{"formula": "h-boron nitride", "case": "Cu at the B position", "xc": "DD-RSH-CAM", "distance from the Cu atom to its nearest neighbour, N (charge -2) [Å]": 1.93, "displacement of the Cu atom from the lattice site (charge -2) [Å]": 1.28}